DFT results

| Formula | System | Method | Remark | Result |
|---|---|---|---|---|
| bilayer of PtSSe (Se-Pt-S from the bottom) on PtSSe (S-Pt-Se from the bottom) in AbC AbC stacking | sites labeled bottom to top, uppercase for anions and lowercase for cations | rev-vdW-DF2 | not checked against measurements | valence band maximum with respect to the top-surface vacuum level -6.097 eV; CB edge position vs. top vacuum level -5.298 eV |
| bare β-Si3N4(0001) | C atom (in C8H12Pt; bonded to H and 2 C, and to N of the surface) of reacted Pt(MeCp)Me3 (split into C9H15Pt (on N and Si) and H (on N)), coverage 0.67 per nm² | HSE06 ΔSCF on r2SCAN+rVV10 geometries | its lab check passed, but had no case like this; the surface is metastable, as it has a lower form; other products may be lower | C 1s core-level binding energy (CLBE, from the surface's pre-adsorption vacuum level, aligned to one measured peak) 291.65 eV |
| wurtzite GaN | As$_{\mathrm{N}}$–Mn$_{\mathrm{Ga}}$ center, charge 0, spin 2, about C3v symmetry, nucleus: N with 3 Ga at 1.92 to 1.93 Å and 1 Mn at 1.99 Å, 1.99 Å from the atom with the most spin, mean of 3 alike | DD-PBE0 on HSE06 geometries | - | ¹⁴N isotropic hyperfine coupling constant 0.41 MHz; dipolar hyperfine coupling T of ¹⁴N (A∥ = A$_{iso}$ + 2T) -0.32 MHz; ¹⁴N NQCC -1.18 MHz; spin density integrated over the atom's Voronoi cell 0.052 electrons |
| a Ga dangling bond (backed by three N) with added F near the interface of Si3N4 on the polar faces of GaN | 0.6 Å into the GaN from interface 1, the Ga face, (0001), of GaN against Si3N4 | HISS | one site in one model; a metastable level in HSE06; the glass itself may hold the carrier; a lower structure may be missing; the passivant also bonds to other atoms; involves a charge at which the stack's own anions bond to each other; the carrier is trapped on other atoms nearby; the same calculation in HSE06 missed its lab check | +2/0 CTL relative to the GaN VBM 0.96 eV |
| Cl adsorbed on clean ZrN(100), coverage 7.2 nm⁻² | removal of one surface atom as ZrCl(g), surface area of 0.84 nm² per cell | RPBE//r2SCAN+rVV10 | not checked against measurements; an upper bound | lowest removal energy found among the sites, with any ligands supplied by the surface 6.38 eV |
| amorphous gallium zinc oxide with an atomic Ga:Zn ratio of 1:1 | Zn atom (bonded to 4 O; 3.61 Å from the defect) at an O vacancy (charge +2; the missing O was bonded to 3 Ga; nearest metals Ga at 1.8 Å, Ga at 1.8 Å, Ga at 2.3 Å, Zn at 3.3 Å and Zn at 3.4 Å) | HSE06 on r2SCAN geometries | such values missed their lab check; a learned potential made the glass; includes a lasting rearrangement of the glass; the sign means little, as η is near 1 | ⁶⁷Zn quadrupole coupling C_Q (eQV_zz/h) 21.7 MHz |
| clean W(110) surface | surface W atom (bonded to 10 W, and to I of the adsorbate; level with the adsorbate-free surface's top heavy atom; one of 2 alike) beside reacted HI (split into I (on W) and H (on W)), θ = 0.88 nm⁻² | r2SCAN ΔSCF on r2SCAN+rVV10 geometries | its lab check passed, but had no case like this; other products may be lower | E$_{B}$(W 4f7/2) (E$_{F}$ = 0, calibrated to one experimental line) 31.17 eV; W 4f7/2 BE shift from the substrate signal -0.23 eV; initial-state part of BE(W 4f7/2) − BE(substrate W 4f7/2) -0.03 eV; core-hole screening contribution to the W 4f7/2 BE shift relative to the substrate signal -0.20 eV |
| clean Co(0001) surface | C atom (bonded to 2 H and 2 C; one of 2 alike) of intact adsorbed BuNH2, θ = 1.19 nm⁻² | r2SCAN on r2SCAN+rVV10 geometries | - | Bader atomic charge q(C) in the electronic ground state 0.07 e; highest minus lowest initial-state C 1s core-level shift (CLS) among like atoms 0.09 eV |